Computed values

| compound | system | functional | remark | theoretical slab Eg before the momentum kick [eV] |
|---|---|---|---|---|
| modified H:Si(111), 1 ML H on top Si sites plus 10.4 H per nm² | recoil ejection of H from the surface, T = 0 K, cell area A = 1.15 nm², outward recoil ⊥ surface, outermost H bound to 1 surface Si | DFT (r2SCAN) | on a coarse k-mesh that may miss the band edges | 1.73 |